Within DFT-r2SCAN, a Ni_Al substitutional defect at the Σ3 (112)[1-10] symmetric tilt GB in Al3Sc (L1_2) (most energetically favourable site, 1 impurity atom per 1.64 nm²) is found to have a nearest Al neighbour distance from the Ni solute of 2.51 Å, a nearest Sc neighbour distance from the Ni solute of 2.74 Å, a net Bader charge of the Ni solute of -1.60 e and a site volume of the Ni solute from Voronoi tessellation of 14.7 Å³.